r2SCAN run on L21 InMnNi₂ finished: ⟨V_Bader⟩(Ni) = 13.6 Å^3, ⟨V_Bader⟩(Mn) = 11.7 Å^3, ⟨V_Bader⟩(In) = 15.7 Å^3
r2SCAN+rVV10 run on C₂₁H₄₄LiN₃Si₂ [P1] finished: ⟨V_Bader⟩(Li) = 3.5 Å^3, ⟨V_Bader⟩(Si) = 4.1 Å^3, ⟨V_Bader⟩(C) = 9.4 Å^3, ⟨V_Bader⟩(N) = 14.3 Å^3, ⟨V_Bader⟩(H) = 7.1 Å^3